Formula, Space group, System, Theory, Remark, H − H(NiAs-type) [meV/atom]
Mn1 S1, Fm-3m, at 2 GPa, DFT (LDA), doubtful: it includes the strain energy of another functional's geometry, 244.0